First-principles data

DD-PBE0 on HSE06 geometries run on o-hafnium(IV) oxide (Pca21), complex of a nitrogen-for-oxygen substitution and hydrogen at an interstitial site, charge -1, spin 1/2, on the O site with 3 Hf at a mean 2.10 Å, about C1 symmetry, nucleus: Hf with 7 O at 2.06 to 2.22 Å, 3.54 Å from the atom with the most spin (remark: hardly checked against measurements for such a metal; this charge is never the stable one; the electron may be partly the host's own; the orbital term is left out, and may be large; the isotropic part lacks core polarization) finished: A_iso(¹⁷⁷Hf) = 30.9 MHz, ¹⁷⁷Hf anisotropic hyperfine parameter b (A∥ = a + 2b) = -0.98 MHz